First-principles data

| crystal | symmetry | case | functional | remark | volume [Å^3/atom] |
|---|---|---|---|---|---|
| HfTi<sub>3</sub>CN | Amm2 | under uniaxial strain of -2% in the [100] direction | PET-OMAD-S (machine-learned potential) | - | 13 |
| SrMn<sub>2</sub>As<sub>2</sub> | P-3m1 | (0001) in-plane biaxial strain of +0.8% | GGA-PBE | - | 23 |
| TaNbO4 | Pmmm | -1.2% uniaxial strain along [010] | GGA-PBEsol | - | 12 |
| LaYFe<sub>2</sub>O<sub>6</sub> | P-3m1 | - | GGA-PBEsol | not the ground state | 13 |